BaRhTaO6 in P312 by r²SCAN → hole effective mass mh* in the (001) plane 3.2 mₑ
ordered Na1.5Li0.5ZnH4 in P-3m1 by r²SCAN → hole effective mass mh* in the (001) plane 1.1 mₑ, mh* along c 1.3 mₑ
Sr4Sn2Se9 in Pbam by r²SCAN+rVV10 → mh* along c 1.1 mₑ, mh* (∥ b) 12 mₑ, hole effective mass along the a axis 14 mₑ
RbCrSn2Cl8 in P-1 by r²SCAN+U+rVV10 → mh at 6° to [001] 1.4 mₑ, mh at 4° to [100] 2.2 mₑ